DFT results

At the rev-vdW-DF2 level, SiH3SiHSiH3 on CH3-covered, Si-terminated NbSi2(10-12) (CH3 coverage 7.8 nm⁻²) (1.53 nm² surface supercell) (remark: the surface itself rearranges; the layer rearranges into a higher form than its reference, and a lower one may exist; an adsorbed state may be short-lived; may include a further rebuilding of the surface) shows a shortest bond from adsorbate Si to surface Nb of 2.69 Å, a shortest bond from adsorbate H to surface Nb of 2.17 Å, a longest Si-H bond length within the adsorbate of 1.57 Å and a longest Si-Si bond length within the adsorbate of 2.39 Å.